Calculated properties

Formula  Case  Method  Remark  Result
bare TiN(100)  reaction Ru(EtCp)(NC4H4) → C11H12NRu* + H* (by C-H scission, on the surface's metal atoms; Ru(EtCp)(NC4H4) = (ethylcyclopentadienyl)(pyrrolyl)ruthenium) at a full inhibitor layer of aniline (bound by aniline → C6H6N* + ½ H2; 4.5 per nm²), 1.78 nm² cell, gas at 10 Pa  transition-state theory on optB88-vdW//r²SCAN+rVV10  not checked against measurements; from a constrained structure, not a true saddle; its electronic state is in doubt; the inhibitors move aside, over an unknown barrier; with estimated vibrations  Arrhenius activation energy of the reaction from the adsorbed state (250 °C) 4.63 eV; log10 of the rate constant of the reaction from the adsorbed state in s⁻¹ (250 °C) -31.5
a-HfO₂ slab with 6.7 surface OH per nm²  reaction O-H* + HfCp(NMe2)3 → O-Hf(C5H5)(NMe2)2* + HNMe2 (HfCp(NMe2)3 = (cyclopentadienyl)tris(dimethylamido)hafnium) at a full inhibitor layer of acetic acid (bound by AcOH + OH* → C2H3O2* + H2O; 6.7 per nm²), less one molecule per cell,, 1.19 nm² cell, gas at 10 Pa  transition-state theory on optB88-vdW//r²SCAN+rVV10  not checked against measurements; a surface atom is drawn up, over an unknown barrier; from a constrained structure, not a true saddle; one patch of a glass that a learned potential made; the inhibitors move aside, over an unknown barrier; the top may be a constrained point on the way into the layer; with estimated vibrations  Arrhenius activation energy of the reaction from the adsorbed state (250 °C) 1.99 eV; log10 of the rate constant of the reaction from the adsorbed state in s⁻¹ (250 °C) -11.0; log10 of the reaction probability per collision (250 °C) -21.5
clean W(110)  reaction HfCl4 → HfCl3* + Cl* at a full inhibitor layer of butylsilane (bound by SiH3(nBu) → SiC4H11* + ½ H2; 4.7 per nm²), 1.48 nm² cell, gas at 10 Pa  transition-state theory on r²SCAN+rVV10  not checked against measurements; from a constrained structure, not a true saddle; other bonds change too; the top may be a constrained point on the way into the layer; with estimated vibrations  Arrhenius activation energy of the reaction from the adsorbed state (250 °C) 1.38 eV; log10 of the prefactor of the reaction from the adsorbed state in s⁻¹ (250 °C) 11.6; log10 of the rate constant of the reaction from the adsorbed state in s⁻¹ (250 °C) -1.6; log10 of the reverse rate constant in s⁻¹ (250 °C) 4.6; log10 of the forward rate per site in s⁻¹, ignoring the reverse reaction (250 °C) -11.6
a-SiO₂ slab with 4.1 surface OH per nm²  reaction O-H* + TiI4 → O-TiI3* + HI at a full inhibitor layer of (dimethylamino)trimethylsilane (bound by SiMe3(NMe2) + H* → SiC3H9* + C2H7N; 2.8 per nm²), less one molecule per cell,, 1.45 nm² cell, gas at 10 Pa  transition-state theory on rev-vdW-DF2//r²SCAN+rVV10  not checked against measurements; one patch of a glass that a learned potential made; the slab has a lower form; with estimated vibrations  Arrhenius activation energy of the reaction from the adsorbed state (400 °C) 0.85 eV; log10 of the rate constant of the reaction from the adsorbed state in s⁻¹ (400 °C) 6.6; log10 of the reverse rate constant in s⁻¹ (400 °C) 9.9; log10 of the reaction probability per collision (400 °C) -8.1
clean Cu(111)  reaction C4H7O2* + H2 → nPrCOOH + H* at a full inhibitor layer of butanoic acid (bound by nPrCOOH → C4H7O2* + ½ H2; 6.1 per nm²), 1.48 nm² cell, gas at 10 Pa  transition-state theory on optB88-vdW//r²SCAN+rVV10  r2SCAN+rVV10 missed its lab check on layers' densities and losses  Arrhenius activation energy of the reaction from the adsorbed state (250 °C) 0.57 eV; log10 of the rate constant of the reaction from the adsorbed state in s⁻¹ (250 °C) 7.4; log10 of the reverse rate constant in s⁻¹ (250 °C) 7.3; log10 of the reaction probability per collision (250 °C) -8.9